Mn2Al3In in Fmmm | DFT (PBEsol) | D(E) averaged from about 0.4 eV below to about 0.4 eV above EF: 0.597 states/eV per atom | spin polarization ratio near the Fermi energy: -13.51 % | polycrystalline shear modulus in the Voigt-Reuss-Hill approximation: 71.57 GPa | Young's modulus E in the Hill approximation: 174.7 GPa | highest Gamma-point phonon wavenumber of the calculated cell: 386.8 cm⁻¹ | maximum atom-resolved spin moment: 1.460 Bohr magnetons
BaAg3Pb in Fmm2 | r²SCAN+SOC | D(E) averaged from about 0.4 eV below to about 0.4 eV above EF: 0.411 states/eV per atom
AuAgSn4 in P4/mmm | WC | D(E) averaged from about 0.4 eV below to about 0.4 eV above EF: 0.476 states/eV per atom
MgZn3Y2Si4 in Fmmm | DFT (r2SCAN) | D(E) averaged from about 0.4 eV below to about 0.4 eV above EF: 0.281 states/eV per atom | highest Gamma-point phonon wavenumber of the calculated cell: 469.5 cm⁻¹
ordered Mg0.5Zn1.5Pt in Cmmm | DFT-LDA | D(E) averaged from about 0.4 eV below to about 0.4 eV above EF: 0.316 states/eV per atom
Ca3W2As6 in I4/mmm | rev-vdW-DF2 | D(E) averaged from about 0.4 eV below to about 0.4 eV above EF: 0.550 states/eV per atom
LaInSi2 in P-3m1 | DFT (PBEsol) | D(E) averaged from about 0.4 eV below to about 0.4 eV above EF: 0.355 states/eV per atom
La2PdZn2 in C2/m | hybrid DFT (HSE06) | D(E) averaged from about 0.4 eV below to about 0.4 eV above EF: 0.543 states/eV per atom | highest Gamma-point phonon wavenumber of the calculated cell: 243.1 cm⁻¹